Calculated properties

Crystal; Symmetry; Case; Functional; Result; expt.
TiO; P-6m2; -; RPA@r2SCAN; formation energy -2.64 eV per atom; TiO (cubic, Fm-3m): formation enthalpy = -519 kJ/mol (298 K)
SiSn; Imm2; pressure: 1 GPa; GGA-PBEsol; volume 27.8 Å³ per atom; -